Simulation summary

When tetragonal Pt2 Sc1 Si2 (P4/nmm, #129) is calculated with r²SCAN, the L* value is 74, the a* is 1, the CIELAB yellow-blue coordinate b* is 0.00 and the C*_ab is 1.